First-principles data

Task: estimate the DFT-LDA result for TiNbN2 [P-6m2].
Answer: volume per atom 9.9 Å³ per atom